Calculated properties

[HSE06 hybrid DFT] Ba2PdH4 in Pnma: calculated band gap = 2.36 eV